Task: estimate the PBE result for anti-NiAs-type HMo.
Answer: density 9.13 g/cm³, energy above competing phases -10 meV/atom, cohesive energy 4.30 eV/atom and states at Fermi level 0.41 per eV per atom

Task: estimate the PBE result for CaGeHNi (P4/nmm, No. 129).
Answer: density 4.63 g/cm³, energy above competing phases 27 meV/atom, cohesive energy 3.69 eV/atom and states at Fermi level 0.35 per eV per atom

Q: What does PBE give for As<sub>2</sub>O<sub>8</sub>Pb<sub>3</sub> (Cm, No. 8)?
A: The density is 7.11 g/cm³, the energy above competing phases is 27 meV/atom and the cohesive energy is 4.34 eV/atom.
In the lab, As2O8Pb3 (phase not stated) shows a density of 7.8 g/cm³ (given as specific gravity).

Task: estimate the PBEsol result for As<sub>3</sub>Nb<sub>2</sub>Ti<sub>2</sub> (I2<sub>1</sub>3, No. 199).
Answer: density 7.41 g/cm³ and states at Fermi level 0.93 per eV per atom

Q: What does r²SCAN+D4 give for C<sub>4</sub>Cl<sub>7</sub>N<sub>3</sub> (R3m, No. 160)?
A: The density is 1.84 g/cm³ and the energy above competing phases is 80 meV/atom.

Task: estimate the r2SCAN result for CsVTeO6 (Imma).
Answer: density 5.36 g/cm³, energy above competing phases -10 meV/atom and cohesive energy 4.60 eV/atom

Q: What does r²SCAN+U give for MnO3 (Pm-3m) (no spin)?
A: The density is 3.86 g/cm³ and the states at Fermi level is 0.854 per eV per atom.

Q: What does r²SCAN+rVV10 give for CdCsSScSe<sub>2</sub> (Cmcm, No. 63)?
A: The density is 4.76 g/cm³, the energy above competing phases is 63 meV/atom and the cohesive energy is 3.98 eV/atom.

Q: What does r²SCAN+U give for CrO<sub>6</sub>RuSr<sub>2</sub> (P4/mcc, No. 124)?
A: The density is 5.98 g/cm³ and the energy above competing phases is 26 meV/atom.

Q: What does r²SCAN+U give for Mn<sub>2</sub>O<sub>13</sub>V<sub>4</sub> (P-1, No. 2)?
A: The density is 2.44 g/cm³ and the energy above competing phases is 25 meV/atom.

Q: What does PBE give for CaGeN2 (I-42d)?
A: The density is 4.31 g/cm³, the energy above competing phases is -111 meV/atom and the cohesive energy is 4.66 eV/atom.

Q: What does r2SCAN give for SmCd4In (F-43m)?
A: The density is 8.18 g/cm³, the energy above competing phases is 190 meV/atom and the states at Fermi level is 0.54 per eV per atom.

Q: What does r2SCAN give for CoMnO3 (R-3)?
A: The density is 5.68 g/cm³, the energy above competing phases is -6 meV/atom and the cohesive energy is 5.03 eV/atom.

Task: estimate the r2SCAN result for MoSi2-type FeAl2 (I4/mmm).
Answer: density 4.81 g/cm³, energy above competing phases -22 meV/atom, cohesive energy 4.21 eV/atom and states at Fermi level 0.01 per eV per atom

Q: What does r²SCAN+rVV10 give for BaGaAlTe4 (P4/nbm)?
A: The density is 5.08 g/cm³, the energy above competing phases is 0 meV/atom and the cohesive energy is 3.71 eV/atom.

Task: estimate the r2SCAN result for CaNa<sub>2</sub>O<sub>2</sub> (Pnma, No. 62).
Answer: density 2.57 g/cm³ and cohesive energy 3.97 eV/atom

Task: estimate the r2SCAN result for SrAc2S4 (Cmcm).
Answer: density 5.21 g/cm³, energy above competing phases 99 meV/atom and cohesive energy 5.38 eV/atom

Q: What does PBE give for Tb2HfB6 (P6/mmm)?
A: The density is 9.06 g/cm³, the energy above competing phases is 12 meV/atom and the states at Fermi level is 0.29 per eV per atom.

Q: What does PBE give for BaMg (Cmcm, No. 63)?
A: The density is 3.10 g/cm³, the energy above competing phases is 56 meV/atom, the cohesive energy is 1.70 eV/atom and the states at Fermi level is 0.99 per eV per atom.

Task: estimate the r2SCAN result for HgPt<sub>6</sub>Rb<sub>2</sub> (P-3m1, No. 164).
Answer: density 13.72 g/cm³, cohesive energy 3.85 eV/atom and states at Fermi level 0.87 per eV per atom

Q: What does r²SCAN+rVV10 give for VO(OH) (Cmc21)?
A: The density is 3.85 g/cm³, the energy above competing phases is 33 meV/atom and the cohesive energy is 5.32 eV/atom.
When VO(OH) (montroseite, Pnma) is measured, the density is 4 g/cm³.

Q: What does r²SCAN+rVV10 give for NaCl·H<sub>2</sub>O (Pmma, No. 51)?
A: The density is 1.85 g/cm³, the energy above competing phases is 14 meV/atom and the cohesive energy is 3.48 eV/atom.

Q: What does r²SCAN+U give for Fe<sub>5</sub>Lu<sub>3</sub>O<sub>12</sub> garnet?
A: The density is 7.15 g/cm³ and the energy above competing phases is 10 meV/atom.
In the lab, it shows a density of 7.128 g/cm³ (garnet).

Task: estimate the r²SCAN+U result for CaF<sub>5</sub>Ni (Immm, No. 71).
Answer: density 3.33 g/cm³ and energy above competing phases 28 meV/atom